Simulation summary

## an In dangling bond (backed by two P and one O) with added H near the interface of HfO2 on In-terminated InP(001), 1.0 Å into the InP from interface 2, the lower cation-terminated (001) face of InP against HfO2
r2SCAN results
remark: one site in one model; a lower structure may be missing; a form with H as a separate proton is probably lower; not checked against measurements
binding energy of H referenced to interstitial H (6.1 Å into InP), Fermi energy at the VBM of InP, positive = bound: -1.06 eV